With r2SCAN meta-GGA, we obtain for rhombohedral RbK2LaCl6 (space group R3, No. 146) a density of 2.372 g/cm³, a mean distance to the nearest neighbour of 2.909 Å, a lattice constant a of 7.835 Å, a lattice constant c of 20.35 Å and a mean distance from the Cl site to its 4 nearest neighbours of 3.104 Å.
With r2SCAN meta-GGA, we obtain for CdGaSbTe (space group #160) a density of 5.623 g/cm³, a mean distance to the nearest neighbour of 2.708 Å, a lattice constant a of 4.445 Å, a lattice constant c of 22.34 Å and a mean distance from the Cd site to its 4 nearest neighbours of 2.812 Å.
With HSE06 hybrid DFT, we obtain for PbSnSe2 (space group R3m) a density of 6.766 g/cm³, a mean distance to the nearest neighbour of 2.877 Å, a lattice constant a of 4.204 Å, a lattice constant c of 23.27 Å and a mean distance from the Se site to its first shell of neighbours of 3.002 Å.
With r2SCAN meta-GGA, we obtain for VCu (space group #221) a density of 7.526 g/cm³, a mean distance to the nearest neighbour of 2.541 Å, a lattice constant a of 2.934 Å and a mean distance from the Cu site to its 8 nearest neighbours of 2.541 Å.
Calculations on TiV$_2$WN$_4$ (space group #156) with r2SCAN meta-GGA yield a density of 8.759 g/cm³, a mean distance to the nearest neighbour of 2.087 Å, a lattice constant a of 2.803 Å, a lattice constant c of 10.86 Å and a mean distance from the V site to its 6 nearest neighbours of 2.084 Å.
Calculations on ordered Mg$_{0.5}$Hg$_{0.5}$Te (space group #8) with HSE06 hybrid DFT yield a density of 5.773 g/cm³, a mean distance to the nearest neighbour of 2.808 Å, a lattice constant a of 15.29 Å, a lattice constant b of 4.621 Å, a lattice constant c of 7.941 Å and a β of the conventional cell of 100.2 °.
With r2SCAN meta-GGA, we obtain for ZnZr$_3$ (space group #187) a density of 6.533 g/cm³, a mean distance to the nearest neighbour of 3.031 Å, a lattice constant a of 3.174 Å, a lattice constant c of 9.881 Å and a mean distance from the Zn site to its 12 nearest neighbours of 3.080 Å.
Calculations on InAl$_2$PN$_2$ (space group #156) with r2SCAN meta-GGA yield a density of 4.180 g/cm³, a mean distance to the nearest neighbour of 1.982 Å, a lattice constant a of 3.486 Å, a lattice constant c of 8.597 Å and a mean distance from the N site to its 4 nearest neighbours of 2.059 Å.
Calculations on ZnC4H4Se2S2 (space group C2) with r2SCAN meta-GGA yield a density of 2.435 g/cm³, a mean distance to the nearest neighbour of 1.460 Å, a lattice constant a of 9.360 Å, a lattice constant b of 7.431 Å, a lattice constant c of 7.808 Å and a β of the conventional cell of 121.5 °.
With r2SCAN meta-GGA, we obtain for NiAl$_2$ (space group #63) a density of 4.770 g/cm³, a mean distance to the nearest neighbour of 2.518 Å, a lattice constant a of 3.512 Å, a lattice constant b of 11.53 Å, a lattice constant c of 3.874 Å and a mean distance from the Ni site to its 12 nearest neighbours of 2.654 Å.
With r2SCAN meta-GGA, we obtain for ScNaSSe (space group R3m) a density of 3.099 g/cm³, a mean distance to the nearest neighbour of 2.646 Å, a lattice constant a of 3.873 Å, a lattice constant c of 22.15 Å and a mean distance from the Na site to its 4 nearest neighbours of 2.823 Å.
Calculations on TiVC2 (space group P-6m2) with DFT (PBEsol) yield a density of 4.647 g/cm³, a mean distance to the nearest neighbour of 2.021 Å, a lattice constant a of 3.501 Å, a lattice constant c of 4.135 Å and a mean distance from the V site to its 4 nearest neighbours of 2.033 Å.
Calculations on Y$_2$RhGa$_3$ (space group #8) with DFT (PBEsol) yield a density of 7.083 g/cm³, a mean distance to the nearest neighbour of 2.678 Å, a lattice constant a of 10.25 Å, a lattice constant b of 4.268 Å, a lattice constant c of 6.988 Å and a β of the conventional cell of 131.3 °.
With r2SCAN+D3(BJ), we obtain for HfSn$_2$S$_3$Se$_3$ (space group #146) a density of 5.578 g/cm³, a mean distance to the nearest neighbour of 2.584 Å, a lattice constant a of 6.483 Å, a lattice constant c of 18.38 Å and a mean distance from the Hf site to its 3 nearest neighbours of 2.510 Å.
Calculations on Ru$_3$Mo$_3$Al$_2$ (space group #155) with r2SCAN meta-GGA yield a density of 9.229 g/cm³, a mean distance to the nearest neighbour of 2.496 Å, a lattice constant a of 6.913 Å, a lattice constant c of 8.413 Å and a mean distance from the Ru site to its 14 nearest neighbours of 2.838 Å.
Calculations on LaRh$_2$Pd$_4$ (space group #139) with r2SCAN meta-GGA yield a density of 10.72 g/cm³, a mean distance to the nearest neighbour of 2.719 Å, a lattice constant a of 6.740 Å, a lattice constant c of 5.253 Å and a mean distance from the Pd site to its 9 nearest neighbours of 2.765 Å.